Computed values

Formula & System & Theory & Remark & Isotropic ¹⁷O hyperfine coupling [MHz] & Principal ¹⁷O hyperfine value (smallest in size) [MHz] & Principal ¹⁷O hyperfine value (middle in size) [MHz] & Principal ¹⁷O hyperfine value (largest in size) [MHz] \\
\hline
underdense amorphous InGaZnO$_{4}$ of density 4.75 g/cm³ & O atom (neighbours Zn at 1.90 Å (which has 2 O), Zn at 1.99 Å (4 O), In at 2.21 Å (6 O); 2.29 Å from the defect) at an O vacancy holding one H (charge 0; as H on metal; the missing O was bonded to 1 In and 3 Zn; nearest metals Zn at 1.8 Å, Zn at 1.9 Å, In at 2.1 Å, Zn at 2.3 Å and Zn at 3.4 Å) & LAK on r²SCAN geometries & not checked against measurements; a learned potential made the glass; this form is never the stable one in HSE06 & -52.6 & -39.9 & -40.2 & -77.6 \\
In-Ga-O in the amorphous phase (In:Ga at. ratio 1:5) & O atom (neighbours Ga at 1.87 Å (which has 4 O), Ga at 1.87 Å (4 O), Ga at 2.27 Å (5 O); 2.55 Å from the defect) at an O vacancy holding one H (charge 0; as H on metal; the missing O was bonded to 3 Ga; nearest metals Ga at 2.1 Å, Ga at 2.3 Å, Ga at 2.5 Å, Ga at 3.2 Å and In at 3.4 Å) & HSE06 on r²SCAN geometries & not checked against measurements; a learned potential made the glass; this form is never the stable one in HSE06 & -77.0 & -65.0 & -65.0 & -101 \\